Relaxed structures from a DFT study of amorphous Ti36Al24C40; melt-quenched

They can include metastable forms, forms that only their symmetry keeps from distorting, and reference structures, such as a clean host or a free molecule. Many lattices were held, and may come from another functional. Learned potentials proposed many of the starting structures, and made any amorphous part.

A cell of the glass (34 Al, 56 C and 50 Ti atoms), relaxed in PBEsol with its volume free:
140
Lattice="11.8405 0 0 0 11.8405 0 0 0 11.8405" pbc="T T T"
Ti 3.676 0.874 0.114
Ti 0.346 0.979 0.402
C 1.458 5.032 0.474
C 4.997 6.839 0.562
Al 1.346 8.164 0.651
C 8.849 3.998 0.925
C 0.684 6.165 0.931
Al 4.043 10.237 0.909
Ti 2.301 3.149 1.01
Al 4.869 3.615 1.086
Ti 3.213 6.017 1.215
Al 8.787 6.735 1.267
C 0.234 2.83 1.422
Ti 8.437 9.533 1.629
Ti 6.258 0.018 1.765
Al 8.981 0.442 1.774
C 7.16 7.84 1.769
C 8.174 4.896 1.855
Al 11.293 10.458 1.858
Ti 7.326 2.889 2.04
C 4.091 11.794 2.027
Al 5.278 8.395 2.059
Al 10.287 2.938 2.232
Ti 6.216 5.941 2.187
C 0.747 9.035 2.346
Ti 11.258 7.197 2.416
Ti 2.064 11.028 2.45
Ti 0.895 4.642 2.584
C 4.243 6.626 2.897
C 6.643 10.13 2.915
Al 0.967 1.637 2.99
C 5.47 3.243 3.027
C 9.315 7.693 3.046
Ti 2.813 8.361 2.999
C 9.714 10.815 3.02
C 7.565 1.135 3.112
Ti 3.783 1.68 3.071
C 2.314 3.15 3.225
Ti 3.814 4.485 3.444
C 2.949 6.357 3.487
C 11.088 5.406 3.649
Ti 4.725 10.63 3.693
Ti 8.873 5.707 3.758
Ti 7.367 8.236 3.861
C 2.69 10.117 4.219
Ti 7.996 11.203 4.205
C 6.908 6.242 4.324
Al 0.874 9.237 4.341
Ti 9.962 9.161 4.314
Ti 6.115 1.727 4.426
Al 6.344 4.374 4.428
Al 10.873 11.821 4.404
Al 8.695 2.106 4.553
C 0.402 5.086 4.657
C 0.038 1.81 4.842
Ti 4.924 6.86 4.787
C 4.464 0.66 4.904
Ti 10.802 3.707 4.904
Al 2.563 0.126 5.008
Ti 1.643 3.271 5.192
Al 11.015 6.653 5.25
Ti 1.968 6.348 5.282
C 8.354 9.529 5.508
C 11.502 10.201 5.516
C 9.371 0.563 5.65
C 0.947 1.17 5.805
Al 3.273 8.992 5.916
Al 4.24 4.553 6.133
C 7.548 10.376 6.386
Ti 5.353 11.328 6.424
Al 4.262 1.927 6.537
Ti 6.957 6.216 6.502
Al 6.157 8.842 6.493
Al 6.859 3.058 6.557
C 2.287 4.688 6.582
Ti 10.851 1.574 6.742
Al 9.165 7.866 6.685
Al 9.372 5.015 6.801
Ti 0.054 8.48 6.782
Ti 9.897 10.601 6.751
Ti 0.873 11.242 6.948
Ti 7.762 0.588 6.96
C 10.781 3.621 7.068
C 5.017 6.216 7.121
C 2.061 7.63 7.054
Ti 0.371 5.138 7.422
C 7.559 4.59 7.63
C 7.455 7.785 7.763
C 4.683 9.609 7.935
Al 2.333 3.175 8.027
Ti 3.111 6.017 8.025
C 10.24 8.887 8.049
C 11.154 11.83 8.08
C 1.137 7.255 8.157
Al 3.118 0.159 8.425
C 4.897 10.966 8.396
Al 5.756 4.798 8.615
Ti 2.688 8.846 8.696
Ti 5.547 7.599 8.825
Ti 8.315 9.336 8.82
C 1.681 10.656 8.844
Ti 11.014 7.078 8.935
C 7.732 0.652 8.995
Al 8.227 6.178 9.038
Ti 7.813 2.979 9.052
Al 10.539 3.538 9.062
Ti 5.654 0.919 9.189
Al 9.756 0.627 9.29
C 1.373 4.506 9.259
Ti 11.494 10.106 9.282
Ti 0.745 0.79 9.575
C 11.839 5.046 9.608
C 2.695 1.722 9.691
C 3.542 7.179 9.678
C 5.881 3.135 9.802
C 6.515 6.148 10.088
C 7.867 1.288 10.264
Ti 3.897 3.303 10.259
C 8.951 4.121 10.273
Ti 5.059 10.202 10.26
C 10.979 1.952 10.38
Ti 1.708 6.23 10.412
C 6.863 9.391 10.393
Al 4.619 5.819 10.728
Al 2.021 10.415 10.905
C 2.068 2.046 10.991
Ti 0.448 3.48 11.043
C 8.13 9.249 11.045
C 0.155 11.154 11.03
Al 9.861 8.288 11.073
Ti 7.508 11.311 11.107
C 5.54 0.101 11.337
Ti 7.195 4.629 11.394
Al 10.911 5.972 11.409
Ti 3.736 8.149 11.428
Al 6.329 1.992 11.521
Ti 9.206 2.259 11.504
C 9.491 4.551 11.535
Al 10.085 10.926 11.475
Ti 6.714 7.648 11.597

A cell of the glass (34 Al, 56 C and 50 Ti atoms), relaxed in PBEsol with its volume free:
140
Lattice="11.8369 0 0 0 11.8369 0 0 0 11.8369" pbc="T T T"
C 7.623 9.277 -0.001
Ti 9.879 0.35 0.076
Ti 9.803 8.652 0.137
C 9.632 4.367 0.349
C 5.78 6.503 0.37
C 2.927 7.289 0.371
C 11.301 7.104 0.707
Al 3.152 11.381 0.723
Ti 8.026 2.779 0.807
C 7.925 0.615 0.943
C 0.102 8.384 0.859
Ti 0.727 0.926 1.102
Ti 3.435 2.283 1.218
Al 0.96 3.775 1.294
Ti 7.229 7.604 1.389
C 1.312 10.778 1.354
Ti 5.93 0.659 1.547
C 5.569 2.668 1.52
Ti 9.584 6.18 1.544
Al 4.463 7.455 1.59
Ti 7.823 10.491 1.602
Ti 2.073 8.751 1.651
C 2.858 4.146 1.871
C 10.723 0.779 2.014
Ti 4.967 4.701 2.018
Al 10.286 3.622 2.181
Al 4.726 9.959 2.243
Ti 11.278 10.466 2.391
C 2.484 1.132 2.715
Al 7.546 4.873 2.728
Ti 8.794 1.051 2.816
Al 9.297 8.56 2.821
C 8.439 3.097 2.872
Al 2.441 5.826 2.909
Ti 11.711 7.345 2.881
C 10.672 5.427 3.146
C 8.055 6.86 3.182
Al 1.96 11.121 3.193
C 4.347 6.364 3.253
C 1.79 7.645 3.436
Al 6.16 2.634 3.462
Ti 2.072 2.957 3.643
C 7.272 11.569 3.571
C 6.138 0.64 3.721
Al 11.324 1.208 3.846
C 11.01 8.901 3.936
Ti 4.004 0.591 4.029
C 5.983 4.486 4.038
C 3.737 10.344 4.122
Ti 6.126 6.565 4.18
Ti 3.778 8.2 4.201
C 0.238 11.166 4.442
Ti 11.672 4.373 4.527
Al 8.927 10.807 4.482
C 1.93 4.764 4.617
C 10.947 10.184 4.639
Ti 5.954 10.364 4.626
Ti 9.271 5.965 4.694
Al 8.614 3.2 4.845
Ti 3.998 4.81 4.831
Ti 1.202 9.222 4.788
Al 7.833 8.424 4.913
C 9.378 1.211 5.003
C 0.553 2.423 5.102
C 5.844 8.335 5.085
Ti 7.152 1.029 5.546
Ti 1.637 6.536 5.541
Ti 1.297 0.626 5.717
Al 11.036 7.845 5.83
C 10.054 4.248 5.877
C 3.345 0.716 6.025
Al 4.628 2.231 6.112
C 9.086 7.434 6.093
C 2.779 8.348 6.128
Ti 6.268 4.498 6.158
C 9.248 0.421 6.264
Ti 10.687 2.213 6.347
Ti 3.781 10.515 6.414
Ti 1.971 3.73 6.559
Al 4.722 7.464 6.556
C 5.959 11.035 6.563
C 4.091 4.027 6.748
Ti 10.792 10.85 6.708
C 2.045 9.302 6.857
Al 7.489 6.737 7.119
Al 7.926 10.931 7.076
Al 11.303 5.363 7.154
C 1.477 5.644 7.375
C 0.445 0.312 7.543
Al 8.757 4.203 7.478
Al 9.219 8.74 7.534
Al 6.686 2.549 7.826
Al 2.739 1.043 7.931
Al 3.595 5.596 7.884
Ti 5.435 0.321 8.196
Ti 1.918 7.559 8.22
Ti 1.56 10.467 8.342
Ti 5.921 9.303 8.419
C 10.198 2.965 8.478
Ti 8.994 1.278 8.574
C 2.034 2.815 8.647
Ti 0.226 1.937 8.748
C 7.698 8.122 8.738
C 3.554 11.203 8.703
Ti 4.134 3.192 8.821
C 11.056 4.012 8.803
C 7.595 11.697 8.924
Al 6.262 5.225 9.036
Ti 1.142 4.663 9.248
Al 11.223 8.808 9.281
Al 11.055 11.521 9.415
Al 9.053 6.733 9.548
C 6.543 10.955 9.536
C 5.758 1.997 9.639
C 2.64 6.088 9.687
C 1.398 8.938 9.824
Ti 8.527 10.054 9.849
Al 7.818 3.276 9.997
C 5.027 8.778 10.214
Al 3.318 9.792 10.225
Ti 4.114 0.83 10.481
Ti 4.235 6.919 10.588
Ti 6.877 7.85 10.611
Ti 7.119 0.77 10.742
C 0.052 1.149 10.811
C 8.903 1.825 10.775
Ti 10.552 3.017 10.794
C 10.414 10.23 10.784
Al 1.641 2.479 10.862
C 3.576 2.84 10.989
Ti 1.285 7.19 11.105
Al 10.921 5.601 11.171
C 0.882 4.567 11.331
Ti 5.515 3.25 11.367
Ti 0.534 10.081 11.418
Al 5.878 10.264 11.358
Ti 3.017 4.777 11.587
Ti 7.427 5.31 11.589
C 8.604 6.941 11.601
C 5.153 5.289 11.76
